Simulation summary

r²SCAN+rVV10 run on monoclinic (P21/c) HfO2 with La on 6.25% of the cation sites and V on 6.25% of the cation sites, stress-free, one quasi-random Hf28La2V2O64 cell finished: ⟨Z*⟩ of La = 4.34 e, ⟨Z*⟩ of Hf = 5.20 e, ⟨Z*⟩ of V = 5.43 e, ⟨Z*⟩ of O = -2.58 e